We ran r2SCAN+rVV10 on an F atom (in F5Mo; bonded to Mo, and to W of the surface; one of 4 alike) of the adsorbed product of the step MoF6 → MoF5* + F* on adsorbate-free W(110) (coverage 0.88 per nm²) (remark: the product may have lower forms) and found that its fluorine–molybdenum bond length is 2.04 Å, its bond length between adsorbate F and surface W is 2.12 Å and its height above the topmost non-hydrogen atom of the adsorbate-free surface is 2.1 Å. When a silver substitutional on titanium (Ag(Ti)) in rutile TiO2 in P42/mnm (net spin 0 μB at charge +1 and 1 μB at charge 0) is calculated with HISS (remark: the same atoms are lower as another defect; depends on the cell's size; the host also self-traps holes; such barriers missed their lab check, and real ones can be far lower), the classical h⁺ capture barrier (CCD curve crossing, q_initial = 0) is 0.00 eV and the activation barrier for capture of a hole at charge 0, Marcus model is 0.00 eV. We ran ωB97M-V//ωB97X-D3(BJ) on the gas-phase DEA reaction e⁻ + ZrBr → Zr⁻ + Br (remark: not checked against measurements; includes a large, rough spin-orbit shift; a ground state's spin is unsure; an atom's spin-orbit lowering may be too small) and found that its thermodynamic threshold (T = 0 K) is 3.61 eV. When the gas-phase reaction P(NEtMe)3 + H2O → P(NEtMe)2(OH) + HNEtMe is calculated with PBE0-D3(BJ) (remark: not checked against measurements), the enthalpy change of the reaction at 298 K is -16.3 kJ/mol and the ΔrS(298 K, 1 bar) is 40 J/(mol K). When an N atom (bonded to 3 Si) of intact adsorbed trisilylamine on Ru(0001), with a quarter layer of O in hcp hollows (2×2) (coverage 0.99 per nm²) is calculated with PBEsol ΔSCF on r2SCAN+rVV10 geometries (remark: its lab check passed, but had no case like this; at best metastable, as a reacted form is lower), the binding energy Eb of the nitrogen 1s level with respect to the Fermi energy after calibration to one experimental line is 397.99 eV. We ran r2SCAN+rVV10 on the reaction GaCH3(g) → GaCH3* (adsorption of a growth species) on clean (11-20) surface of AlN (1.07 nm² cell) (remark: charges from the smooth valence density) and found that its Bader charge of the adsorbed Ga atom is 0.47 e and its Bader charge of the adsorbed C atom is -0.75 e. We ran ωB97X-D3(BJ) on gaseous TiCl2(NH2) (name: amidodichlorotitanium) and found that its Ti–Cl distance (center to ligand) is 2.218 Å, its Ti–N interatomic distance is 1.869 Å, its angle subtended at Ti by two Cl atoms is 126 degrees and its chlorine–titanium–nitrogen angle is 117 degrees. When interstitial carbon (C(i)) diffusion in TiSi2 in Fddd (with a the shortest axis and c the longest, in the fastest direction, along [100]) is calculated with RPBE + harmonic transition-state theory on rescaled r2SCAN geometries and vibrations (remark: not checked against measurements; the barrier for three-dimensional diffusion is at rougher settings), the log₁₀[D(100 °C)/(m² s⁻¹)] is -18.6, the log₁₀[D(400 °C)/(m² s⁻¹)] is -13.2, the log₁₀[D(800 °C)/(m² s⁻¹)] is -10.7, the diffusion activation energy Q (from the slope of the Arrhenius plot at 400 °C) is 0.90 eV and the log₁₀ of the diffusivity prefactor in m²/s at 400 °C is -6.5. When an adatom of Hf on free-standing monolayer 1T-SnS2 is calculated with HSE06 (remark: the same atoms are lower as another defect; such sites, shapes and spins missed their lab check), the Bader charge of Hf for the defect in charge state -2 is 1.90 e. We ran r²SCAN on a pair of substitutional zirconium (replacing copper) and interstitial carbon atoms in Cu in Fm-3m (108-site supercell, 2.10 Å apart, sharing 4 host neighbours, C beside 5 Cu) (remark: not checked against measurements) and found that its pair binding energy (positive when binding is favorable) is 0.506 eV. We ran ωB97M-V//ωB97X-D3(BJ) on the gas-phase dissociation GaMe2(tBu)⁺ → GaMe2⁺ + tBu (remark: not checked against measurements) and found that its dissociation energy D_0 is 1.11 eV. When a free pair of neutral boron and gallium atoms (lowest electronic state found, the interaction energy over the bare nuclei's repulsion) is calculated with scalar-relativistic r2SCAN (remark: not checked against measurements), the screening function φ(1.4 Å) is 0.00197, the screening function φ(1.5 Å) is 0.000614, the screening function φ(1.6 Å) is -0.000373 and the screening function φ(1.8 Å) is -0.00153. We ran r2SCAN+rVV10 on Sc-doped antipolar orthorhombic Pbca Hf0.5Zr0.5O2 with 6.25% Sc on the cation sites and 1.56% charge-compensating O vacancies on the O sites (clamped to the polar phase's (001) plane at -1% biaxial strain, in its own lowest orientation, one quasi-random Hf15Zr15Sc2O63 cell) and found that its cell volume per cation is 33.01 Å^3 and its average biaxial film stress σf (compressive negative) is -3.2 GPa. We ran ωB97M(2)//PBE0-D3(BJ) on the gas-phase reaction ZnEt2 → ZnEt + Et (remark: the same calculation in ωB97M-V missed its lab check) and found that its DH_298 (bond dissociation enthalpy) is 283.2 kJ/mol. We ran HSE06 ΔSCF on r2SCAN geometries on a carbon–chlorine defect pair (C(Si)–Cl(i)) in diamond cubic Si (charge -1, atom: C with 3 Si at 1.89 to 1.90 Å, part of the defect) (remark: such values missed their lab check; one k-point can split like atoms by about 0.3 eV) and found that its ΔEB(C 1s) relative to C_Si (q = 0) is -2.42 eV. We ran r²SCAN on N_O in amorphous In-Ga oxide (In:Ga = 1:1) (at an O site originally bonded to Ga at 1.88 Å, Ga at 1.93 Å, In at 2.17 Å, Fermi level at the conduction band minimum, against ½N2 and ½O2) (remark: a learned potential made the glass; not checked against measurements, and a related check on crystals missed; one site in one model) and found that its defect formation energy, q = +1 is 5.33 eV and its defect formation energy, q = -1 is 4.31 eV. When a Ga atom (neighbours O at 1.83, 1.84 and 1.87 Å; nearest metal In at 2.95 Å; 1.89 Å from the defect) with the most spin in its sphere at an O vacancy holding one H (charge 0; as H on metal; the missing O was bonded to 1 In and 2 Ga; nearest metals Ga at 1.9 Å, In at 1.9 Å, Ga at 2.1 Å, Ga at 3.1 Å and Ga at 3.6 Å) in amorphous In-Ga-Zn-O (In:Ga:Zn = 2:3:1) is calculated with r²SCAN (remark: a learned potential made the glass; this form is never the stable one in HSE06), the Ns↑ − Ns↓ in the atom's PAW sphere is 0.089 electrons, the atomic p spin population (PAW sphere) is 0.092 electrons and the d-orbital spin population in the atom's PAW sphere is 0.007 electrons. We ran scalar-relativistic LDA on a free pair of neutral argon and arsenic atoms (lowest electronic state found, relative to the separate atoms) (remark: not checked against measurements) and found that its interaction potential at an internuclear distance of 0.5 Å is 1147.2 eV, its interaction potential at an internuclear distance of 0.6 Å is 627.1 eV, its interaction potential at an internuclear distance of 0.7 Å is 373.6 eV, its interaction potential at an internuclear distance of 0.8 Å is 239.0 eV, its interaction potential at an internuclear distance of 0.9 Å is 158.6 eV and its interaction potential at an internuclear distance of 1 Å is 106.2 eV. When an O atom (of a hydroxyl; neighbours In at 2.17 Å (which has 6 O), In at 2.28 Å (6 O), In at 2.46 Å (4 O); H at 1.051 Å; 1.05 Å from the defect) at interstitial H (charge -1; as a hydroxyl; nearest metals Zn at 2.4 Å, Zn at 2.5 Å, In at 2.6 Å, In at 2.6 Å and In at 2.7 Å) in amorphous In-Ga-Zn-O (In:Ga:Zn = 2:1:3) is calculated with LAK ΔSCF on r2SCAN geometries (remark: a learned potential made the glass; metals trap two of the electrons, and in HSE06 such forms are almost never as stable as charge +1; includes a lasting rearrangement of the glass; without the cell's charged background, about 0.2 eV higher per unit of positive charge), the O 1s chemical shift in binding energy, referenced to the average of all O sites in the defect-free film is 0.51 eV. We ran r²SCAN on a niobium substitutional on gallium (Nb(Ga)) in alpha-GaN (charge +2, atom: N with 1 Nb at 1.95 Å and 3 Ga at 2.03 Å, 1.9 Å from the defect) and found that its ground-state Bader charge of N is -1.57 e and its Δq_Bader(N) relative to the pristine bulk is 0.04 e. We ran r²SCAN on B substituted on the Si site in the B20 CoSi(001)/O-terminated low-quartz SiO2(0001) coincidence interface (one solute atom per 1.54 nm², matched at 8:7 surface cells, rotated by 0°, SiO2 strained by 2.9% and 1.8%) (remark: not checked against measurements; an idealized interface, with no sites tried inside the SiO2; the partner has distorted; the host has moments that may be an artifact; the interface was relaxed in a higher electronic state) and found that its energy of the solute at its most stable segregation site minus that on a substitutional site in bulk CoSi is -1.26 eV. When tBuOH adsorbed on bare α-Al2O3(0001) (coverage 0.73 per nm², intact) is calculated with r2SCAN+rVV10, the energy cost of deforming the surface to its adsorbed geometry is 0.32 eV, the deformation energy of the adsorbate is 0.07 eV, the interaction energy (E_int) of the distorted fragments, adsorbate and surface is -2.27 eV and the nonlocal dispersion contribution to the adsorption energy is -0.31 eV. We ran r2SCAN ΔSCF on a Ga atom (with a share of the trapped electrons; neighbours O at 1.90, 1.91 and 1.92 Å; nearest metal Ga at 2.57 Å; 1.36 Å from the defect) at an O vacancy (charge 0; the missing O was bonded to 2 Ga and 1 Zn; nearest metals Ga at 1.4 Å, Ga at 1.7 Å, Zn at 2.0 Å, Zn at 3.0 Å and In at 3.2 Å) in amorphous In-Ga-Zn-O (In:Ga:Zn = 2:1:2) (remark: not checked against measurements; a learned potential made the glass) and found that its Ga 2p chemical shift in binding energy, referenced to the average of all Ga sites in the defect-free film is -0.02 eV. When a Cl atom (bonded to Zr of the surface; accepting 2 H bonds from O) of reacted SiMe3Cl (split into C3H9Si (on O) and Cl (on Zr)) on ZrO2(-111) (monoclinic, hydroxylated, bridging OH at 4.5 nm⁻²) (coverage 0.75 per nm²) is calculated with r2SCAN+rVV10 (remark: other products may be lower), the bond length between adsorbate Cl and surface Zr is 2.66 Å, the smallest hydrogen–acceptor separation in hydrogen bonds donated to this atom by oxygen is 1.99 Å and the height above the topmost non-hydrogen atom of the adsorbate-free surface is 1.1 Å. We ran ωB97M-V/SMD//B3LYP-D4 on aqueous Si(OSiH3)2(OH)-F (before any attack on the bond shown by the dash) and found that its Si-F Wiberg bond order (bond to the leaving group) is 0.62, its intrinsic atomic orbital partial charge on the central silicon atom is 2.02 e, its IAO charge on the leaving F is -0.58 e, its orbital energy of the HOMO is -11.228 eV and its lowest unoccupied MO energy (orbital may be spatially diffuse) is 0.647 eV. We ran r2SCAN+rVV10 on the reaction Si-N + H2O → Si-OH + H-N of one molecule with one Si-N bond in silicon-rich amorphous SiN:H containing 13 at.% hydrogen (modeled as Si52N56H16) (at one 1.73 Å bond picked as typical, with the attacked Si bonded to 1 H, 2 N and 1 Si, and the leaving N to 3 Si at angles of 108° and 127° to the bond, with the molecule beside it, before it reacts) (remark: the glass is a bond-switching model; other bonds change too) and found that its Bader charge on Si at the site of attack is 1.89 e, its Bader charge of the leaving nitrogen is -2.33 e, its net atomic charge of the molecule's O from Bader analysis is -1.32 e and its Bader charge on the transferred H atom is 0.63 e. We ran r2SCAN + dilute-defect thermodynamics with r2SCAN vibrations on a titanium vacancy defect (Vac(Ti)) in Al2Ti in Cmmm (with the a axis shorter than b) (remark: this method missed its lab check on diffusion in compounds; uses lower magnetic states in which it wasn't relaxed) and found that its lg cd at thermal equilibrium, 400 °C, stoichiometric material, cd per lattice site is -10.5, its log₁₀ of the thermal-equilibrium defect concentration per lattice site at 400 °C for an 0.2 at.% Al excess is -6.7 and its log₁₀ of the thermal-equilibrium defect concentration per lattice site at 400 °C for an 0.2 at.% Ti excess is -14.4. We ran r2SCAN-D4//ωB97X-D3(BJ) on the dissociative (e,2e) reaction of gas-phase BaCl2 leading to neutral BaCl and the Cl⁺ ion (remark: not checked against measurements) and found that its thermodynamic threshold (T = 0 K) is 18.06 eV. We ran CCSD(T)//ωB97X-D3(BJ) on gaseous NEtMe (name: ethylmethylaminyl radical) and found that its electron affinity (adiabatic) is 0.63 eV. When the polar dissociation of an isolated MoFCl5 molecule to MoCl5⁺ and F⁻ by electron impact is calculated with PBE0-D3(BJ)//ωB97X-D3(BJ) (remark: not checked against measurements), the thermodynamic threshold (T = 0 K) is 8.66 eV. When ZnO (wurtzite, P6_3mc) ((0001) film at +2% biaxial strain, uniform polarization reversal through the layered hexagonal structure) is calculated with PBEsol (remark: not checked against measurements), the polarization switching barrier is 155.8 meV per formula unit. We ran r2SCAN-D4//ωB97X-D3(BJ) on the gas-phase dissociative ionization e⁻ + HfCp(NMe2) → HfCp + NMe2⁺ + 2 e⁻ (remark: not checked against measurements; a ground state's spin is unsure; the ion is taken intact, though it has a lower isomer) and found that its thermodynamic threshold (T = 0 K) is 12.37 eV.